DFT results

With r2SCAN+rVV10, we obtain for hexagonal Sb2Te [P-3m1] a bulk modulus K of 36 GPa.